crystal, space group, functional, remark, result
orthorhombic ZnCoPdO₄ (zinc cobalt palladium oxide), Imma, hybrid DFT (HSE06), -, sizes of the largest moments within atomic spheres (Co) 2.61 μB
Cs2Li2TiTe4, C222, r2SCAN+rVV10, -, nearest neighbours (Ti–Te) 2.61 Å; nearest neighbours (Li–Te) 2.77 Å; nearest neighbours (Cs–Te) 3.89 Å
monoclinic MnI₃ (manganese iodide), C2/m, r2SCAN+U+rVV10, -, "sizes of spin moments (with spin-orbit coupling, Mn) 4.40 μB; net spin moment (with spin-orbit coupling) 4.19 μB per formula unit"
cubic CuInCr₄Te₈ (copper indium chromium telluride), F4̄3m, r2SCAN+rVV10, -, formation energy -0.4 eV/atom
PuIF, P4/nmm, r2SCAN+rVV10, -, field gradient Vzz (I) -3.78 ×10²¹ V/m²; field gradient's asymmetry (I) 0.00; quadrupole coupling size (I) 62.9 MHz; highest NQR line (I) 18.9 MHz; field gradient Vzz (F) -0.89 ×10²¹ V/m²; field gradient's asymmetry (F) 0.00
TiNbSn4, I4/mcm, DFT (r2SCAN), "metallic, and in good metals electrons carry most of the heat", bulk over shear modulus 2.17; longitudinal sound speed 4.49 km/s; transverse sound speed 2.40 km/s; mean sound speed 2.68 km/s; Debye temperature 282 K; minimum lattice thermal conductivity 0.65 W/(m K)
V2MnIr3, Cmmm, DFT (r2SCAN), -, unscreened plasma energy of free electrons 4.73 eV; least unscreened plasma energy over polarisations 3.76 eV; sunlight absorbed by an opaque piece 37 %; daylight through a 10 nm film 10 %; width of hyperbolic range 0.00 eV; mean interband ε2 from 800 to 2500 nm 43
tetragonal intermetallic ScPt₈, I4/mmm, DFT (r2SCAN), -, volume 15 Å³/atom
orthorhombic SrPd₂Sb (strontium palladium antimonide), Pna2₁, DFT (r2SCAN), -, calculated band gap 0.0 eV
cubic Hf₆Al₆N (hafnium aluminum nitride), Fd3̄m, DFT (r2SCAN), -, formation energy -0.7 eV/atom
orthorhombic intermetallic Ca₂Cu₅Al₅, Pmmm, DFT (r2SCAN), -, unscreened plasma energy of free electrons 5.21 eV; least unscreened plasma energy over polarisations 4.85 eV; lowest plasmon 14.23 eV; plasmonic quality −ε1/ε2 at 633 nm 0.03; sunlight absorbed by an opaque piece 35 %; daylight through a 10 nm film 23 %
LaY3, P63/mmc, DFT (r2SCAN), -, site moments (La) 0.40 μB; site moments (Y) 0.41 μB
tetragonal La₂O₂ICl, P4mm, DFT (r2SCAN), -, field gradient Vzz (O) -0.73 ×10²¹ V/m²; field gradient's asymmetry (O) 0.30; quadrupole coupling size (O) 0.452 MHz; highest NQR line (O) 0.133 MHz; field gradient Vzz (I) 4.32 ×10²¹ V/m²; field gradient's asymmetry (I) 0.00
orthorhombic CH₃LiO₃, Pna2₁, r2SCAN+rVV10, -, shear modulus 8.9 GPa; Young's modulus 23.9 GPa; Poisson ratio 0.34; density 1.59 g/cm³; hydrostatic bulk modulus 21.5 GPa; universal anisotropy index 2.0
Sc2MnZn, P4/mmm, DFT (r2SCAN), -, elastic constant (C11) 105 GPa; elastic constant (C12) 42.5 GPa; elastic constant (C13) 63.2 GPa; elastic constant (C33) 93.7 GPa; elastic constant (C44) 61.3 GPa; elastic constant (C66) 58.2 GPa
Zr13Ti2, P-1, DFT (r2SCAN), -, elastic constant (C45) 6.7 GPa; elastic constant (C46) 11.2 GPa; elastic constant (C56) 7.8 GPa
monoclinic RhGeTe, P2₁, DFT (r2SCAN), -, "electrons per atom (filled shells, Te 5s) 1.8; band centre from the valence band top (filled shells, Te 5s) -12.01 eV; electrons per atom (filled shells, Te 5p) 4.0; band centre from the valence band top (filled shells, Te 5p) -3.83 eV"
orthorhombic Mg₃WN₃ (magnesium tungsten nitride), Cmcm, DFT (r2SCAN), -, width of hyperbolic range 0.75 eV; mean interband ε2 from 800 to 2500 nm 3.9
orthorhombic intermetallic CaAuGa₂Al, Imm2, DFT (r2SCAN), -, shear modulus 37.9 GPa; Young's modulus 98.0 GPa; Poisson ratio 0.29; density 6.83 g/cm³; hydrostatic bulk modulus 76.9 GPa; universal anisotropy index 0.34
Cs3Sr2CaF9, P-3m1, r2SCAN shifted to the HSE06 gap, -, refractive index at long wavelengths 1.48; electronic permittivity 2.20; refractive index at 589 nm 1.49; birefringence at long wavelengths 0.000; birefringence at 589 nm 0.000; Abbe number 88
RbTl3Mn2Cl9, P-3m1, r2SCAN+U+rVV10, -, magnetic moment 0.6 μB/atom
monoclinic IrGeAs, P2₁/c, DFT (r2SCAN), -, mean Bader basin volume (Ir) 18.6 Å³; mean Bader basin volume (Ge) 14.9 Å³; mean Bader basin volume (As) 17.6 Å³
triclinic C₁₈H₁₂N₄, P1̄, r2SCAN + spin-orbit coupling, -, valence spin splitting 0.00 meV; valence spin splitting coefficient α 0.00 eV Å; conduction spin splitting 0.00 meV; conduction spin splitting coefficient α 0.00 eV Å
tetragonal intermetallic HfZrAl₆, I4mm, DFT (r2SCAN), -, states at the Fermi level per eV per atom of its element (Hf 5d) 0.54; states at the Fermi level per eV per atom of its element (Zr 4d) 0.60; states at the Fermi level per eV per atom of its element (Al 3p) 0.11
Ir2TaSi, Cmcm, DFT (r2SCAN), -, absorption of a small sphere in water (400 to 700 nm) 8.9 μm²/μm³; absorption of a small sphere in water (700 to 1350 nm) 3.5 μm²/μm³
monoclinic Na₂NpSnS₄ (sodium neptunium tin sulfide), P2/m, DFT (r2SCAN), -, formation energy -1.4 eV/atom
monoclinic C₁₃H₆O₄S₅, Cm, hybrid DFT (HSE06), -, calculated least direct gap 2.82 eV; calculated band gap with spin-orbit coupling 2.80 eV
monoclinic Pd₃Se₂ (palladium selenide), C2/c, DFT (r2SCAN), -, states at the Fermi level 0.70 per eV per atom
Ca3ZnIn3Ge2, P-62m, DFT (r2SCAN), -, elastic constant (C11) 97.2 GPa; elastic constant (C12) 40.6 GPa; elastic constant (C13) 24.1 GPa; elastic constant (C33) 106 GPa; elastic constant (C44) 35.7 GPa
tetragonal Y₂Ru₅GeSi₂, P4/mbm, DFT (r2SCAN), -, nearest neighbours (Ru–Si) 2.38 Å; nearest neighbours (Ru–Ge) 2.67 Å; nearest neighbours (Y–Si) 2.80 Å
tetragonal La₂Te (lanthanum telluride), I4/mmm, r2SCAN+rVV10, "metallic, and in good metals electrons carry most of the heat", bulk over shear modulus 2.04; longitudinal sound speed 3.69 km/s; transverse sound speed 2.01 km/s; mean sound speed 2.24 km/s; Debye temperature 211 K; minimum lattice thermal conductivity 0.43 W/(m K)
orthorhombic intermetallic Ti₄MnPt₅, Pmmm, DFT (r2SCAN), -, states at the Fermi level 0.59 per eV per atom